Formula; Space group; Functional; avg. Im ε_inter for λ from 800 to 2500 nm
Pd3Au2Sn2; No. 12; DFT-r2SCAN; 35
La2Pd6Zn; P-3m1; DFT-r2SCAN; 18
Y6GaP2S3; No. 12; DFT-r2SCAN; 15
WPd12Ga3; No. 123; DFT-r2SCAN; 46
Y3Ni2Sn3; Cmcm; DFT-r2SCAN; 29
CaSc5Zn6; Immm; DFT-r2SCAN; 17
TaW3; No. 123; DFT-r2SCAN; 30
La6Ru2IrAu; No. 146; DFT-r2SCAN; 34
La5Ga2Sn5; No. 12; DFT-r2SCAN; 30
ZrTi2Co2; No. 36; DFT-r2SCAN; 41
ordered Y3SbTe0.5Se1.5; No. 12; r2SCAN+rVV10; 16
Zn2Al7; No. 162; DFT-r2SCAN; 49
PtAg3; No. 123; DFT-r2SCAN; 22
Co4Ni5; No. 139; DFT-r2SCAN; 47
La4SiAsSe2; P2/m; r2SCAN+rVV10; 3.6
Pt5Zn; No. 65; DFT-r2SCAN; 71